Simulation summary

| Crystal | Space group | Theory | Result |
|---|---|---|---|
| ordered Ta$_{0.5}$Nb$_{0.5}$Sn$_2$ | I422 | r²SCAN | mean density of states in a window of roughly ±0.4 eV centred on E$_F$ 0.530 states/eV per atom; E$_{mix}$ (ref. TaSn$_2$ and NbSn$_2$, both I4/mcm) -0.950 meV/atom |
| BaCo$_2$B$_2$ | I4/mmm | r²SCAN | mean density of states in a window of roughly ±0.2 eV centred on E$_F$ 0.351 states/eV per atom |